Calculations on hydrogen interstitial near the interface between orthorhombic HfO2(100) and amorphous Al2O3 (3.6 Å from interface 1 in a-Al2O3, bonded to 1 O for q = +1 and to 2 Al for q = -1) with HISS (remark: one site in one model; a metastable level in HSE06; includes a wider rearrangement of the stack; the same calculation in HSE06 missed its lab check) yield a transition level above valence band of orthorhombic HfO2 (+1/0) of 6.33 eV.